GaSeF (P21/m); rVV10; mean electron mass: 0.37 electron masses
BeZn2CdTe4 (P-42m); DFT-LDA; mean electron mass: 0.15 electron masses
KScS2 (P-3m1); BEEF-vdW; mean electron mass: 0.97 electron masses
LiLaS2 (I41/amd); r2SCAN meta-GGA; mean electron mass: 0.70 electron masses
Ga4AlAs2Sb3 (Cm); r2SCAN meta-GGA; mean electron mass: 0.05 electron masses
RbGeSbI6 (P312); TASK (remark: doubtful); mean electron mass: 1.42 electron masses
AuCuGa2O4 (P-6m2); WC (remark: doubtful: the gap is so narrow that the bands may be inverted); mean electron mass: 0.42 electron masses
Ca2HfSnO6 (C2/m); r2SCAN meta-GGA; mean electron mass: 0.55 electron masses
InSeO3F (P21/m); mBEEF; mean electron mass: 0.57 electron masses
Mg6CdZnS8 (P4/mmm); r2SCAN+D4; mean electron mass: 0.20 electron masses
NaH3N3C3O3Cl (R3m); OFR2 (remark: doubtful); mean electron mass: 5.20 electron masses
Ga3AlSbP3 (Pm); DFT (PBEsol) (remark: doubtful: the gap is so narrow that the bands may be inverted); mean electron mass: 0.19 electron masses